First-principles data

- unsupported (112) nanosheet comprising 8 cationic layers of t-Hf0.5Zr0.5O2 (P42/nmc), cations ordered in alternating Hf and Zr planes, 4 H2O added to each face of the 37 Å² surface cell, Miller indices for a 3.6 × 3.6 × 5.2 Å cell: r2SCAN on r2SCAN+rVV10 geometries (remark: not checked against measurements; it may have no barrier to the lower form; only metastable) relative energy (references: bulk monoclinic P21/c and free H2O, 0 K) -63.8 meV per cation
- a free-standing (010) film of 6 cation layers cut from polar orthorhombic (Pca21) ZrO2, polar axis c, with 2 H2O taken up on each face per 27 Å² cell: r2SCAN+rVV10 (remark: not checked against measurements) relative energy (references: bulk monoclinic P21/c and free H2O, 0 K) 0.0 meV per cation, bulk energy of the parent phase with respect to monoclinic P21/c bulk 34.8 meV per cation
- unsupported (110) nanosheet comprising 6 cationic layers of t-HfO2 (P42/nmc), indexed with a = 3.6 Å, b = 3.6 Å, c = 5.2 Å, coverage of 1 H2O per 26 Å² on each surface: r2SCAN+rVV10 (remark: not checked against measurements; it may have no barrier to the lower form; only metastable) relative energy (references: bulk monoclinic P21/c and free H2O, 0 K) 383.9 meV per cation, ΔE above the lowest-energy configuration found for the same film 201 meV per cation